First-principles data

LiMgFeO3 in Imm2, +0.75% uniaxial strain along [001] by DFT-PBEsol (remark: doubtful: it relaxed to a cell whose proportions differ from the given one's by over 8%) => magnetization M 0.00 Bohr magnetons per atom
Ba2OsP2 in I4/mmm by rSCAN => magnetization M 0.08 Bohr magnetons per atom
Ba2CoPtN in P4/mmm, under an applied pressure of 6 GPa by DFT-r2SCAN => volume 21.3 A^3/atom
BaIrPtO6 in P312, +0.5% isotropic strain within the (0001) plane by DFT-PBEsol (remark: doubtful) => volume 15.1 A^3/atom
Hf2MnFe3 in R-3m by PET-OMat-S (machine-learned potential) => bulk elastic modulus 128 GPa
In2B2Al3As7 in R3m, -3% isotropic strain within the (0001) plane by DFT-HSE06 => theoretical lowest direct bandgap 0.194 eV
Hf2MnNi3 in R-3m, AFM ↑↑↓↓ by DFT-PBEsol => average nearest-neighbour interatomic distance 2.560 angstrom
CoAu2Ni3Si6 in P4mm by M06-SX => theoretical E_gap 0.00 eV
Li4CdP2 in R-3m by HSE06@PBE => theoretical lowest direct bandgap 2.098 eV
ZrTiTa2Hf4Ge4 in Pmm2 by MACE-MPA-0 (machine-learned potential) (remark: without LO-TO splitting) => highest optical phonon frequency at Γ 226 cm⁻¹
L12 Cu3Ag in Pm-3m by SevenNet-0 (machine-learned potential) => bulk elastic modulus 118 GPa
Nb3ZnIn2 in P4/mmm, at 9 GPa by PBEsol+DMFT => highest long-lived on-site d-electron moment in the paramagnetic (PM) phase 0.082 μ_B, highest instantaneous on-site magnetic moment of the d electrons 1.731 μ_B, mass enhancement m*/m 1.115
NiMn2TiO6 in R3 by OFR2 => magnetization M 0.40 Bohr magnetons per atom
CI2Se4 in Pna21, under an applied pressure of 2 GPa by HSE06+D3 => theoretical lowest direct bandgap 2.256 eV, hole conductivity effective mass (directional harmonic mean) 1.469 mₑ
Fe5Sn2Si in Cmmm, +3% uniaxial strain along [010], other dimensions held by DFT-PBEsol (remark: not the ground state) => magnetization M 0.22 Bohr magnetons per atom
Ba2LuBiO6 in C2/m by DFT-PBEsol => volume 15.4 A^3/atom
carbon tetrafluoride in Cmc21, under an applied pressure of 2 GPa by HSE06+D3 => theoretical E_gap 12.20 eV
alpha-O in C2/m, started as C2/m by rVV10 => cell length a 4.103 angstrom, b-axis lattice constant 5.318 angstrom, unit cell dimension c 3.357 angstrom, mass density 1.573 g/cc, average nearest-neighbour interatomic distance 1.227 angstrom, conventional unit-cell parameter β 112.8 degrees [experimental value: density = 1538 kg/m³ (α)]
Ba4SnGe3O12 in P1, +1% isotropic strain within the (001) plane by TASK => theoretical E_gap 4.63 eV
CdZnSnO4 in Pmma, -1% [001] uniaxial strain by DFT-PBEsol => CBM effective mass 0.16 mₑ
A15 triniobium aluminide in Pm-3n, under an applied pressure of 1.5 GPa by MS1 => volume 17.1 A^3/atom
Ru2Ir2Co in R3m by DFT-PBEsol => magnetization M 0.30 Bohr magnetons per atom
Pb2ZnS2Se in Cmc21, (001)-plane biaxial strain: -1.5%, cell clamped out of plane by GW (G₀W₀@r2SCAN) => theoretical E_gap 1.39 eV
AgCu2Al in Pm, +2.4% [010] uniaxial strain by DFT-PBEsol => electronic DOS in a window of about ±0.2 eV centered on the Fermi energy 0.278 states/eV per atom, applied uniaxial stress (σ > 0 for tension) 1.137 GPa